1. Ca2Mg5Si8O22(OH)2 (C2/m, #12): hybrid DFT (HSE06) calculated band-gap energy 6.9 eV
2. C12H12O2S (P1, #1): hybrid DFT (HSE06) calculated band-gap energy 3.3 eV
3. Y6AuTe5 (C2/m): r2SCAN+rVV10 calculated band-gap energy 0.0 eV
4. YCuSnSe3 (P21/m, #11): hybrid DFT (HSE06) calculated band-gap energy 1.7 eV
5. Ba3Sn4Bi4 (Immm): r2SCAN+rVV10 calculated band-gap energy 0.0 eV
6. K2MoCl6 (C2/m): hybrid DFT (HSE06) calculated band-gap energy 1.4 eV
7. NaMgRhH6 (F-43m): hybrid DFT (HSE06) calculated band-gap energy 4.0 eV
8. La4N2TeSe2 (C2/m, #12): r2SCAN+rVV10 calculated band-gap energy 1.2 eV
9. VCoP (Pnma, #62): hybrid DFT (HSE06) calculated band-gap energy 0.2 eV
10. NiInTe2 (I-42d): hybrid DFT (HSE06) calculated band-gap energy 0.2 eV
11. Rb4NiAs2 (R-3m, #166): hybrid DFT (HSE06) calculated band-gap energy 1.7 eV
12. CsBiMgF6 (Imma, #74): DFT (r2SCAN) calculated band-gap energy 4.7 eV